compound & system & theory & remark & result \\
\hline
clean Ge(001)-(2×1) apart from the reaction site & reaction CH(CH3)2* → H* + C3H6(g) (β-hydride elimination; the group's β H atom goes to a surface Ge atom that is two bonds from its site) at the two atoms of one dimer (Ge-CH(CH3)2 and Ge-H), slab model with a 2.56 nm² lateral cell & transition-state theory on HSE06-D3(BJ)//r2SCAN+rVV10 & not checked against measurements; the products lie above the transition state & lg(k/s⁻¹) at 300 °C -2.6; lg(k/s⁻¹) at 400 °C -0.2; lg(k/s⁻¹) at 500 °C 1.6 \\
low-cristobalite SiO2(101) carrying 4.9 single (Q³) SiOH groups per 100 Å² & reaction Y-O-H* + Zr(NMe2)4 → Y-O-Zr(NMe2)3* + HNMe2 (next cycle's ligand exchange; following O-H* + YCp3 → O-Y(C5H5)2* + CpH and then O-Y(C5H5)2* + H2O → O-Y(C5H5)(OH)* + CpH and then O-Y(C5H5)(OH)* + H2O → O-Y(OH)2* + CpH; the grafted Y is bonded to three O and one OH of the surface), simulation box cross-sectional area: 1.63 nm2 & transition-state theory on rev-vdW-DF2//r2SCAN+rVV10 & r2SCAN+rVV10 missed its lab check on barriers; a barrierless path may exist; a lower path may exist; a surface group had already gained or lost an atom, unlike in the equation; the starting fragment isn't quite the equation's & log10 of the rate constant (s⁻¹) for reaction from the adsorbed state at 100 °C 8.4; log10 of the rate constant (s⁻¹) for reaction from the adsorbed state at 200 °C 9.4; log10 of the rate constant (s⁻¹) for reaction from the adsorbed state at 300 °C 10.0; log10 of the rate constant (s⁻¹) for reaction from the adsorbed state at 400 °C 10.4 \\
otherwise clean Si(001)-2×1, with one Ge atom just under the site & reaction GeH3* → GeH2* + H* (decomposition of an adsorbed fragment; the group's H moves to a surface Si atom that is two bonds from its site) at the two atoms of one dimer (Si-GeH3 and Si-H), 2.36 nm² cell & transition-state theory on HSE06-D3(BJ)//r2SCAN+rVV10 & r2SCAN+rVV10 missed its lab check on barriers; a lower path may exist; may be too high, as neighbouring dimers tilt alike at a saddle & lg(k/s⁻¹) at 400 °C 6.6; lg(k/s⁻¹) at 600 °C 7.9; lg(k/s⁻¹) at 800 °C 8.7; lg(k/s⁻¹) at 1000 °C 9.2 \\
InP (110) surface, otherwise clean & reaction H* + H* → H2(g) (recombinative desorption) at two top atoms that face each other across a trough (In-H and P-H), slab model with a 1.47 nm² lateral cell & transition-state theory on r2SCAN+rVV10 & this method missed its lab check on barriers & lg(k/s⁻¹) at 400 °C 8.0; lg(k/s⁻¹) at 550 °C 8.9; lg(k/s⁻¹) at 700 °C 9.5 \\
a-Si3N4 with 4.3 NH2/nm² and 4.3 NH/nm² & etch step (*N)3SiF + HCl(g) → (*N)2SiClF + *NH (HCl breaking the Si-N back bond), 1.16 nm² slab cell, reaction at the Si with starting bonds of 1.61 Å to F and 1.74, 1.74 and 1.75 Å to N, of which the 1.74 Å one is cleaved & transition-state theory on rev-vdW-DF2//r2SCAN+rVV10 & r2SCAN+rVV10 missed its lab check on barriers; a higher saddle may lie on the way; a proton is already shared or passed in the adsorbed state; its edge-sharing tetrahedra may be unusually reactive; one patch of a glass that a learned potential made; one site of one small amorphous model; the saddle covers only a later part of the step; the surface is metastable, as it has a lower form & log10 of the rate constant in s⁻¹ for reaction from the adsorbed state at 25 °C -24.2; log10 of the rate constant in s⁻¹ for reaction from the adsorbed state at 250 °C -8.4; log10 of the rate constant in s⁻¹ for reaction from the adsorbed state at 600 °C 0.1 \\
(111)-oriented Si surface capped with H atoms & reaction Si3H8(g) + H* → Si2H5* + SiH4(g) (exchange with a surface group; the molecule's Si atom gives one of its own H atoms to the leaving group, and takes the surface's) at a surface Si atom, simulation box cross-sectional area: 1.15 nm2 & transition-state theory on HSE06-D3(BJ)//r2SCAN+rVV10 with a ωB97M-V cluster correction & not checked against measurements & log10 of the rate constant (s⁻¹) for reaction from the adsorbed state at 800 °C 4.4; log10 of the rate constant (s⁻¹) for reaction from the adsorbed state at 1000 °C 5.6 \\
Ru(10-10) with 1.1×10¹⁴ F/cm² on its terrace & etch step *RuO2 + *F → RuO2F(g) (the Ru is an adatom, and takes F from the terrace), periodic surface cell, 0.92 nm² in area & transition-state theory on RPBE//r2SCAN+rVV10 & not checked against measurements; its electronic state is in doubt; r2SCAN+rVV10's magnetism here may be an artefact; the products lie above the transition state & log10[k(25 °C)/s⁻¹] for crossing the barrier 1.6; log10[k(250 °C)/s⁻¹] for crossing the barrier 6.3; log10[k(600 °C)/s⁻¹] for crossing the barrier 8.8 \\
hydroxylated bixbyite Y2O3(111), with 3.1 bridging OH per nm² & reaction O-H* + O-Y(C5H5)2* → (O)2Y(C5H5)* + CpH (later ligand exchange; following O-H* + YCp3 → O-Y(C5H5)2* + CpH; the grafted Y is bonded to one O and one OH of the surface), 1.94 nm² cell & transition-state theory on r2SCAN+rVV10 & this method missed its lab check on barriers & lg(k/s⁻¹) at 100 °C -10.3; lg(k/s⁻¹) at 200 °C -5.5; lg(k/s⁻¹) at 300 °C -2.3; lg(k/s⁻¹) at 400 °C 0.0 \\
hydroxylated m-HfO2(-111) (2.3 terminal OH nm⁻², 2.3 bridging OH nm⁻²) & reaction O-H* + O-AlMe2* → (O)2AlMe* + CH4 (later ligand exchange; following O-H* + AlMe3 → O-AlMe2* + CH4; the grafted Al is bonded to one O and one OH of the surface), simulation box cross-sectional area: 1.31 nm2 & transition-state theory on rev-vdW-DF2//r2SCAN+rVV10 & r2SCAN+rVV10 missed its lab check on barriers & log₁₀[k(100 °C)/s⁻¹] for the barrier-crossing step -1.7; log₁₀[k(200 °C)/s⁻¹] for the barrier-crossing step 1.5; log₁₀[k(300 °C)/s⁻¹] for the barrier-crossing step 3.6; log₁₀[k(400 °C)/s⁻¹] for the barrier-crossing step 5.0 \\
hydroxylated α-Al2O3 (0001) with a bridging OH density of 15.3 nm⁻² & reaction O-Al(iBu)2* + H2O → O-Al(iBu)(OH)* + isobutane (co-reactant's ligand exchange; following O-H* + Al(iBu)3 → O-Al(iBu)2* + isobutane; the grafted Al is bonded to one O and one OH of the surface), simulation box cross-sectional area: 1.37 nm2 & transition-state theory on HSE06-D3(BJ)//r2SCAN+rVV10 & r2SCAN+rVV10 missed its lab check on barriers & log10 of the rate constant (s⁻¹) for reaction from the adsorbed state at 300 °C 4.8; log10 of the rate constant (s⁻¹) for reaction from the adsorbed state at 400 °C 5.9 \\
HfOF2 in amorphous form & ligand transfer F* + Sn(acac)2 → acac* + SnF(acac), which hands acac to a top Hf atom (originally bonded to 6 F), periodic surface cell, 1.39 nm² in area & transition-state theory on HSE06-D3(BJ)//r2SCAN+rVV10 & r2SCAN+rVV10 missed its lab check on barriers; a lower path may exist; one site of one small amorphous model; the products lie above the transition state & log10 of the rate constant (s⁻¹) from the adsorbed state at 150 °C 10.3; log10 of the rate constant (s⁻¹) from the adsorbed state at 250 °C 10.7; log10 of the rate constant (s⁻¹) from the adsorbed state at 350 °C 11.0 \\
amorphous Si2N2O surface with 1.7 NH2/nm², 3.4 OH/nm² and 3.4 NH/nm² & etch step (*NH)(*O)SiF2 + HF(g) + HF(g) → (*O)SiF3···*NH2 + HF(g) (HF adding across the Si-N back bond, with a second HF as the proton's relay; once the site has reacted with 1 HF), Si center with initial d(Si–F) = 1.58, 1.60 Å, d(Si–O) = 1.62 Å and d(Si–N) = 1.68 Å, cell area 1.18 nm² & transition-state theory on HSE06-D3(BJ)//r2SCAN+rVV10 & r2SCAN+rVV10 missed its lab check on barriers; a higher saddle may lie on the way; a proton is already shared or passed in the adsorbed state; its edge-sharing tetrahedra may be unusually reactive; one patch of a glass that a learned potential made; one site of one small amorphous model; the surface is metastable, as it has a lower form & log10 of the rate constant in s⁻¹ for reaction from the adsorbed state at 25 °C -11.8; log10 of the rate constant in s⁻¹ for reaction from the adsorbed state at 250 °C -1.5; log10 of the rate constant in s⁻¹ for reaction from the adsorbed state at 600 °C 3.9 \\
Pt(111) surface, no adsorbates or surface termination groups & reaction Et* + H* → C2H6 (ligand's removal by adsorbed hydrogen; following C2H6 → Et* + H*), slab model with a 1.07 nm² lateral cell & transition-state theory on RPBE//r2SCAN+rVV10 & not checked against measurements; its electronic state is in doubt & lg(k/s⁻¹) at 100 °C 2.5; lg(k/s⁻¹) at 200 °C 4.8; lg(k/s⁻¹) at 300 °C 6.3; lg(k/s⁻¹) at 400 °C 7.3 \\
clean InN(0001)-(2×2) with In adatoms & reaction CH4(g) → CH3* + H* (dissociative adsorption; CH3 goes to the In rest atom and H to the In adatom) at an adatom and the nearest rest atom (bare In and bare In), slab model with a 1.30 nm² lateral cell & transition-state theory on r2SCAN+rVV10 & this method missed its lab check on barriers; its electronic state is in doubt; the path was followed in a higher electronic state; the surface has already gained unpaired spins & log10 of the rate constant in s⁻¹ from the adsorbed state at 400 °C -0.4; log10 of the rate constant in s⁻¹ from the adsorbed state at 550 °C 1.7; log10 of the rate constant in s⁻¹ from the adsorbed state at 700 °C 3.3 \\
Ta(110) surface, no adsorbates or surface termination groups & reaction Et* → CH2=CH2* + H* (ligand's decomposition on a metal; following C2H6 → Et* + H), slab model with a 1.23 nm² lateral cell & transition-state theory on rev-vdW-DF2//r2SCAN+rVV10 & - & lg(k/s⁻¹) at 100 °C 10.6; lg(k/s⁻¹) at 200 °C 11.1; lg(k/s⁻¹) at 300 °C 11.5; lg(k/s⁻¹) at 400 °C 11.8 \\
2×1-reconstructed clean Si(001) & reaction Bi (adatom) + Si (top layer) → Bi (top layer) + Si (adatom) (an adatom's exchange into the top layer), slab model with a 2.36 nm² lateral cell & transition-state theory on rev-vdW-DF2//r2SCAN+rVV10 & not checked against measurements & lg(k/s⁻¹) at 400 °C 5.1; lg(k/s⁻¹) at 600 °C 7.0; lg(k/s⁻¹) at 800 °C 8.1; lg(k/s⁻¹) at 1000 °C 8.9 \\